First-principles data

r²SCAN run on Ga3Ir (space group Cmcm) finished: unscreened plasma energy of free electrons = 4.38 eV, least unscreened plasma energy over polarisations = 3.37 eV, lowest plasmon = 16.26 eV, sunlight absorbed by an opaque piece = 45 %, daylight through a 10 nm film = 24 %, width of hyperbolic range = 0.00 eV
r2SCAN+rVV10 run on CLa6Se5 (space group C2/m) finished: unscreened plasma energy of free electrons = 3.64 eV, least unscreened plasma energy over polarisations = 3.52 eV, lowest plasmon = 1.65 eV, width of clear window above plasmon = 0.00 eV, sunlight absorbed by an opaque piece = 57 %, daylight through a 10 nm film = 73 %
r²SCAN run on Mg2Sb (space group I4/mmm) finished: unscreened plasma energy of free electrons = 3.14 eV, least unscreened plasma energy over polarisations = 2.53 eV, lowest plasmon = 0.71 eV, interband onset = 1.00 eV, width of clear window above plasmon = 0.29 eV, sunlight absorbed by an opaque piece = 52 %
r²SCAN run on BaGePRh2 (space group I4mm) finished: unscreened plasma energy of free electrons = 3.59 eV, least unscreened plasma energy over polarisations = 2.63 eV, lowest plasmon = 15.67 eV, sunlight absorbed by an opaque piece = 53 %, daylight through a 10 nm film = 32 %, width of hyperbolic range = 0.00 eV
r²SCAN run on CMn3Zn (space group Pm-3m) finished: unscreened plasma energy of free electrons = 3.83 eV, lowest plasmon = 15.71 eV, sunlight absorbed by an opaque piece = 50 %, daylight through a 10 nm film = 25 %, mean interband ε2 from 800 to 2500 nm = 18
r²SCAN run on BCr2 (space group C2/m) finished: unscreened plasma energy of free electrons = 3.78 eV, least unscreened plasma energy over polarisations = 3.28 eV, sunlight absorbed by an opaque piece = 39 %, daylight through a 10 nm film = 13 %, width of hyperbolic range = 0.00 eV, mean interband ε2 from 800 to 2500 nm = 48
r²SCAN run on MoFe3 (space group P4/mmm) finished: unscreened plasma energy of free electrons = 5.05 eV, least unscreened plasma energy over polarisations = 4.84 eV, lowest plasmon = 9.87 eV, plasmonic quality −ε1/ε2 at 633 nm = 0.06, sunlight absorbed by an opaque piece = 37 %, daylight through a 10 nm film = 18 %
r²SCAN run on As2PtTi2 (space group P6_3/mmc) finished: unscreened plasma energy of free electrons = 1.97 eV, least unscreened plasma energy over polarisations = 1.82 eV, lowest plasmon = 7.00 eV, sunlight absorbed by an opaque piece = 46 %, daylight through a 10 nm film = 26 %, width of hyperbolic range = 0.00 eV
r²SCAN run on Al4NbTi5 (space group P4/mmm) finished: unscreened plasma energy of free electrons = 3.01 eV, least unscreened plasma energy over polarisations = 1.09 eV, lowest plasmon = 17.04 eV, plasmonic quality −ε1/ε2 at 633 nm = 0.08, sunlight absorbed by an opaque piece = 41 %, daylight through a 10 nm film = 20 %
r²SCAN run on Ge3PdSr (space group I4mm) finished: unscreened plasma energy of free electrons = 5.26 eV, least unscreened plasma energy over polarisations = 4.13 eV, lowest plasmon = 14.10 eV, plasmonic quality −ε1/ε2 at 633 nm = 0.05, sunlight absorbed by an opaque piece = 41 %, daylight through a 10 nm film = 31 %
r²SCAN run on Ge2Pt2Tb (space group P4/nmm) finished: unscreened plasma energy of free electrons = 4.89 eV, least unscreened plasma energy over polarisations = 3.49 eV, plasmonic quality −ε1/ε2 at 633 nm = 0.30, sunlight absorbed by an opaque piece = 42 %, daylight through a 10 nm film = 40 %, mean interband ε2 from 800 to 2500 nm = 29
r²SCAN run on OScY2Zr (space group P4/mmm) finished: unscreened plasma energy of free electrons = 2.36 eV, least unscreened plasma energy over polarisations = 1.94 eV, lowest plasmon = 8.58 eV, plasmonic quality −ε1/ε2 at 633 nm = 0.16, sunlight absorbed by an opaque piece = 41 %, daylight through a 10 nm film = 27 %
r²SCAN run on Ir6TiZn5 (space group Immm) finished: unscreened plasma energy of free electrons = 5.06 eV, least unscreened plasma energy over polarisations = 4.26 eV, lowest plasmon = 19.97 eV, sunlight absorbed by an opaque piece = 41 %, daylight through a 10 nm film = 24 %, width of hyperbolic range = 0.00 eV
r²SCAN run on Y2IrPtIn4 (space group Amm2) finished: unscreened plasma energy of free electrons = 4.06 eV, least unscreened plasma energy over polarisations = 3.88 eV, lowest plasmon = 12.75 eV, sunlight absorbed by an opaque piece = 45 %, daylight through a 10 nm film = 25 %, width of hyperbolic range = 0.00 eV
r²SCAN run on Al2Sr3Zn7 (space group R-3m) finished: unscreened plasma energy of free electrons = 4.48 eV, least unscreened plasma energy over polarisations = 4.06 eV, lowest plasmon = 11.85 eV, plasmonic quality −ε1/ε2 at 633 nm = 0.76, sunlight absorbed by an opaque piece = 30 %, daylight through a 10 nm film = 26 %
r²SCAN run on AuHfSi (space group Pnma) finished: unscreened plasma energy of free electrons = 3.20 eV, least unscreened plasma energy over polarisations = 2.88 eV, lowest plasmon = 18.14 eV, sunlight absorbed by an opaque piece = 49 %, daylight through a 10 nm film = 22 %, width of hyperbolic range = 0.00 eV